| compound | symmetry | system | theory | remark | result |
|---|---|---|---|---|---|
| clean (110) surface of tungsten | - | methoxo(methyl)bis(methylcyclopentadienyl)hafnium adsorbed on a full inhibitor layer of 3-hexyne (bound by hexyne → C6H9* + ½ H2; 3.4 per nm²), surface cell area 1.48 nm² | rev-vdW-DF2//r²SCAN+rVV10 | not checked against measurements | molecular adsorption energy (negative if bound) -0.63 eV |
| adsorbed gold cluster of 4 atoms on clean GaAs(110) | - | best structure from the search, no reaction with the substrate | r²SCAN+rVV10 | this method missed its lab check; the flat form isn't level | binding energy per atom against isolated adatoms (positive if bound) 0.59 eV; energy to detach one atom as an isolated adatom 0.63 eV; energy per atom relative to the bulk metal 0.76 eV; binding energy per atom against free atoms (positive if bound) 3.06 eV; energy to split into adsorbed clusters of 2 and 2 atoms 0.45 eV |
| the gas-phase dissociative ionization e⁻ + W(CO)(NO) → W(NO)⁺ + CO + 2 e⁻ | - | - | B2GP-PLYP-D3(BJ)//ωB97X-D3(BJ) | not checked against measurements; spin-contaminated; a ground state's spin is unsure | thermochemical threshold energy at 0 K 9.93 eV |
| pristine iridium (111) substrate | - | C atom (bonded to H and 2 C, and to Ir of the surface; one of 2 alike) of intact adsorbed Pt(MeCp)Me3, adsorbate coverage of 0.98 per nm² | PBEsol ΔSCF on r²SCAN+rVV10 geometries | its lab check passed, but had no case like this | core-level C 1s binding energy (from the Fermi level, calibrated to one measured line) 284.04 eV |
| Fe in place of Ti paired with a vacancy of O at the 180° domain wall on (100) in tetragonal PbTiO3 | - | with a and b clamped to SrTiO3, charge +1, defect at (0.5, 0.5, 0.5) and (0.5, 0.5, 0) of the non-polar parent's cell, one defect per 65 Å² of wall | r²SCAN+rVV10 | - | shortest bond of Fe (at its best place at the wall) 1.91 Å; Bader charge of Fe (at its best place at the wall) 1.81 e; magnetic moment of Fe (at its best place at the wall) 4.02 μB; shortest bond of Fe (in its preferred domain) 1.94 Å; Bader charge of Fe (in its preferred domain) 1.80 e; magnetic moment of Fe (in its preferred domain) 4.02 μB |
| La-substituted wurtzite Al0.75Sc0.25N (12.5% cation-site substitution) | - | σ = 0, monodomain, single SQS configuration, Al30Sc12La6N48 | LDA | not checked against measurements | elastic constant C11 237 GPa; elastic constant C12 138 GPa; elastic constant C13 121 GPa; elastic constant C33 206 GPa; elastic constant C44 73 GPa |
| GaN | - | ruthenium at an interstitial site (Ru_i), overall spin moment 1 μB when the defect charge is +1, 0 μB when it is 0, metastable arrangement when it is +1 | HSE06 | one charge is never the lowest (negative U); the spin is unsure | mass-weighted displacement ΔQ between the charge states (+1/0) 1.27 amu^½ Å; largest displacement of an atom between the charge states (+1/0) 0.10 Å |
| Ge segregant at the coincidence interface between Cu(111) and β-Si3N4(0001) | - | areal solute density 1/0.50 nm⁻², commensurate 9:1 surface cells, θ = 0°, ε(Si3N4) = -0.3%, -0.3% | r2SCAN | this method missed its lab check; an idealized interface, with no sites tried inside the Si3N4; the conductor would break within itself first; the fracture surfaces are metastable | Rice-Wang change in the work of separation per solute atom (negative if embrittling) (solute on the Cu fracture surface) -0.66 eV; change in the work of separation per area (solute on the Cu fracture surface) -0.21 J/m² |
| AlN | - | germanium atom occupying an aluminum lattice site neighboring a nitrogen monovacancy (Ge_Al–V_N), net charge +2 e | r2SCAN | - | Bader charge of N (mean over 2 atoms 3.6 Å from the defect's centre) -2.42 e; Bader charge of N (mean over 2 atoms 3.8 Å from the defect's centre) -2.41 e |
| otherwise H-covered 4H-SiC(000-1) | - | reaction SiCl2(g) → SiCl2* (addition to dangling bonds; one Si atom bonds to the bare site) at a bare C atom, a neighbouring C bears H, 0.98 nm² cell | ωB97M-V//r²SCAN+rVV10 with a CCSD(T) cluster correction | not checked against measurements | reaction energy (from the separated reactants to the product) -2.60 eV |
| slab model of the tetragonal HfO2 (101) surface (P42/nmc, free-standing, 5 cation layers) | - | indices for (a, b, c) = (3.6, 3.6, 5.2) Å, substitutional NH on O sites, 4 per 45 Å² on each side | LDA on r²SCAN+rVV10 geometries | not checked against measurements; it may have no barrier to the lower form; sensitive to the arrangement of H; only metastable | magnitude of the difference between its faces' vacuum levels 0.01 eV |
| amorphous In-Ga-Zn oxide (In:Ga:Zn = 2:2:1) | - | O atom (bonded to 1 In and 2 Ga; 2.70 Å from the defect) at interstitial H (charge -1; as H on metal; nearest metals In at 1.7 Å, Ga at 2.5 Å, Ga at 2.6 Å, Zn at 3.2 Å and Ga at 3.3 Å) | LAK on r²SCAN geometries | such values missed their lab check; a learned potential made the glass; usually not the lowest form at this charge; includes a lasting rearrangement of the glass | quadrupole coupling C_Q of ¹⁷O 5.25 MHz |
| elementary step cyclo[C(CHCH)CHCHCHCHCH]* + O* -> cyclo[C(CHC)CHCHCHCHCH]* + OH* on the Ru(10-11) surface | - | - | optB88-vdW//rev-vdW-DF2 | the same calculation in rev-vdW-DF2 missed its lab check | activation barrier from the separately adsorbed reactants 1.37 eV |
| zinc-blende GeSi | F-43m, No. 216 | iron at an interstitial site (Fe_i), an ordered alloy, charge 0, spin 1, about Td symmetry, nucleus: Si with 4 Ge at 2.40 to 2.42 Å and 1 Fe at 2.42 Å, 2.42 Å from the atom with the most spin, mean of 4 alike | HSE06 | the isotropic part lacks core polarization | isotropic ²⁹Si hyperfine coupling a 3.67 MHz; axial ²⁹Si hyperfine coupling b (A∥ = a + 2b) 1.91 MHz |
| the gas-phase dissociative electron attachment e⁻ + MgCl(NCO) → Mg(NCO) + Cl⁻ | - | - | PBE0-D3(BJ)//ωB97X-D3(BJ) | not checked against measurements | thermochemical threshold energy at 0 K 1.10 eV |
| bare amorphous InGaZnO4 substrate | - | N atom (bonded to 2 C and Hf, and to Zn of the surface) of intact adsorbed Hf(NMe2)4, adsorbate coverage of 0.86 per nm² | HSE06 ΔSCF on r²SCAN+rVV10 geometries | not checked against measurements; one small patch, and a learned potential made the glass; partly dissociated, with a bond stretched by over 18% | core-level N 1s binding-energy shift (relative to N bonded to 2 C and Hf in gaseous Hf(NMe2)4) 1.49 eV |